the gas-phase reaction ZrCpBr3 → ZrCpBr2 + Br / r2SCAN-D4//PBE0-D3(BJ) (remark: not checked against measurements) / bond dissociation enthalpy at 298 K 393.5 kJ/mol
the gas-phase reaction VBr3 → VBr2 + Br / PBE0-D3(BJ) / bond dissociation enthalpy at 298 K 276.3 kJ/mol / reaction entropy at 298 K and 1 bar 117 J/(mol K)
gas-phase reaction GeMe3(SMe) → GeMe3 + SMe / PBE0-D3(BJ) (remark: not checked against measurements) / bond dissociation enthalpy at 298 K 321.7 kJ/mol / reaction entropy at 298 K and 1 bar 163 J/(mol K)
gas-phase reaction Si(NMe2)3(iPr-amd) → Si(NMe2)3 + iPr-amd, iPr-amd: N,N'-diisopropylacetamidinato / PBE0-D3(BJ) (remark: not checked against measurements) / bond dissociation enthalpy at 298 K 380.8 kJ/mol / reaction entropy at 298 K and 1 bar 248 J/(mol K)